According to r2SCAN+SOC, electrons as charge carriers in Zr4O5N2 (space group #108) has a thermopower at 600 K for a doping level of 1e+18 cm⁻³ of -563 μV/K, a thermopower at 600 K for a doping level of 1e+19 cm⁻³ of -365 μV/K, a thermopower at 600 K for a doping level of 1e+20 cm⁻³ of -179 μV/K and a thermopower at 600 K for a doping level of 1e+21 cm⁻³ of -49 μV/K.
At the r2SCAN+SOC level, PrBi (space group Fm-3m) (remark: The undoped crystal's own electrons and holes change the coefficient by 10 μV/K or more up to 10²⁰ per cm³ at 300 K, up to 10²¹ at 600 K and up to 10²¹ at 900 K, and the second set's often at heavier doping and lower temperature too. Those values, of which some even have their sign reversed, hang on the overlap, and on giving electrons and holes the same relaxation time. r2SCAN can close a real gap. In the DFT code and without spin-orbit coupling, HSE06 gives these bands no gap) shows an intrinsic carrier density at 300 K of 4.7e+20 per cm³, an intrinsic carrier density at 600 K of 4.9e+20 per cm³ and an intrinsic carrier density at 900 K of 5.2e+20 per cm³.
According to r2SCAN+U, UMnO4 (space group #74) (at 300 K) has an a-axis lattice thermal conductivity of a single 100 nm grain of 5.3 W/m·K, a lattice thermal conductivity along the b axis within a single 100 nm grain of 6.5 W/m·K and a c-axis lattice thermal conductivity of a single 100 nm grain of 3.8 W/m·K.
According to r2SCAN+rVV10 and r2SCAN, Sr4BaTe5 (space group #139) has a frequency of the strongest IR mode of 112 cm^-1, an integrated IR intensity (strongest peak) of 866 km/mol, a total IR intensity of 1545 km/mol and a highest polar longitudinal optical phonon frequency of 166 cm^-1.
At the r²SCAN level, CaSc2Se4 (space group P2/m) shows a hole Fröhlich coupling constant of 1.1 and a Fröhlich α for electrons of 1.2.
At the r2SCAN and r2SCAN+rVV10 level, AgBSe2 (space group #2) shows a high-frequency dielectric constant of 5.83, an ionic dielectric constant ε_ion of 1.97, a refractive index of 2.41, a n_max − n_min of 0.472, a below-bandgap Fresnel reflectance of 0.172 and an electronic part of the polarisability (αel) of 14.2 Å³ per formula unit.
According to r²SCAN, V5CdTl4O15Cl (space group #75) has a square of the largest thickness-shear coupling factor k of 5.4 %, a largest thin-film piezoelectric coefficient e31,f of 0.33 C/m2 and a largest energy harvesting figure of merit e31,f²/ε of 0.97 GPa.
At the r²SCAN level, BaZrAs2O8 (space group #12) shows a frequency of the strongest IR mode of 756 cm^-1, an integrated IR intensity (strongest peak) of 2207 km/mol, a total IR intensity of 9636 km/mol and a highest polar longitudinal optical phonon frequency of 958 cm^-1.